Computed values

cyclo[CH(O)CH2CH2CHCHCH]* → chd* + O* on Ru(10-11), chd: 1,3-cyclohexadiene by RPBE//rev-vdW-DF2 => forward barrier E_a,fwd, referenced to the adsorbed reactant 0.52 eV